Formula; System; Method; Remark; Result
amorphous In-Ga-Zn oxide (In:Ga:Zn = 1:1:4); "O atom (neighbours Ga at 1.82 Å (which has 4 O), Zn at 1.92 Å (4 O), In at 2.15 Å (4 O); 2.68 Å from the defect) at an O vacancy (charge +2; the missing O was bonded to 2 Ga and 1 Zn; nearest metals Zn at 2.6 Å, Ga at 3.0 Å, Zn at 3.1 Å, Ga at 3.1 Å and In at 3.1 Å), 1 eV broadening, energy scale calibrated to ZnO's measured peak"; LAK with a full core hole on r²SCAN geometries; "such values missed their lab check; a learned potential made the glass; includes a lasting rearrangement of the glass"; "onset of the O K-edge absorption (where the cross-section reaches 0.25 Mb) 531.94 eV; centroid of the O K-edge absorption (over 528 to 548 eV) 538.55 eV; peak energy of the O K-edge absorption (1st of 2 peaks) 535.4 eV; peak energy of the O K-edge absorption (2nd of 2 peaks) 546.4 eV"
amorphous form of InGaZnO4; O atom (neighbours Ga at 1.88 Å (which has 4 O), Zn at 2.04 Å (4 O), Zn at 2.04 Å (5 O), In at 2.14 Å (5 O)), quenched, defect-free, sample ID 6, 1 eV broadening applied, energy calibrant: measured ZnO peak; r²SCAN with a full core hole; "such values missed their lab check; a learned potential made the glass"; "onset of the O K-edge absorption (where the cross-section reaches 0.25 Mb) 532.59 eV; centroid of the O K-edge absorption (over 528 to 548 eV) 538.52 eV; peak energy of the O K-edge absorption (1st of 3 peaks) 535.1 eV; peak energy of the O K-edge absorption (2nd of 3 peaks) 538.4 eV; peak energy of the O K-edge absorption (3rd of 3 peaks) 544.9 eV"